DFT results

La-Cu-Zn compound LaCu2Zn2 in #139 by PET-OMAD-S (machine-learned potential) → heat of formation -0.14 eV/atom
LiInP in P-3m1 by r²SCAN → average electron effective mass 0.35 m₀
K6Au4BrCl in #139 by GGA-PBEsol → V/N 28.9 Å³ per atom
ZrNbSn in I4/mmm by HSE → heat of formation -0.51 eV/atom
V-Mn-Fe-Ru compound V2MnFeRu4 in #139 by PET-OMat-S (machine-learned potential) → heat of formation -0.11 eV/atom
Al3B2As5 in #44 by GGA-PBEsol → calculated smallest direct gap 0.386 eV
L12 Ni3Sn by PBEsol+SOC → electronic density of states near the Fermi level (within about 0.2 eV) 0.700 states/eV per atom
AlGa3P2Sb2 in #5, -1% biaxial strain in the (100) plane by GGA-PBEsol → calculated smallest direct gap 1.101 eV